Computed values

Compound; Case; Method; Remark; Result
atomic P on the Rh(211) stepped surface; 1.4 P atoms/nm², most stable site; rev-vdW-DF2; this method missed its lab check on pure metals; P chemisorption energy (gas ref. PH3 − 3/2 H2, exothermic negative) -2.96 eV
clean InAs(001)-β2(2×4); reaction InCH3(g) → InCH3* (adsorption of a growth species), 2.96 nm² cell; RPBE//r2SCAN+rVV10; not checked against measurements; ΔE_ads (negative when energetically favorable) -1.01 eV
atomic Cl on the Si-terminated C49-TiSi2(021) surface; axes a < c < b, 1.2 Cl atoms/nm², most stable site; RPBE on rescaled rev-vdW-DF2 geometries; "the same calculation in rev-vdW-DF2 missed its lab check on pure metals; the real surface would probably be partly covered by its own adatoms"; energy of HCl(g) → adsorbed Cl + ½ H2(g), negative if exothermic -0.97 eV
atomic O on the TiN(100) surface; 1.4 O atoms/nm², most stable site; rev-vdW-DF2; this method missed its lab check on pure metals; adsorption energy of O relative to H2O(g) − H2(g) (negative = exothermic) -0.52 eV